Sb2SeTe2, S substituting for Se in a sheet, 1 in 7 by hybrid DFT (HSE06) -> computed maximum gap around the Fermi energy 1.222 eV, computed energy separation between the highest filled and lowest empty states 1.222 eV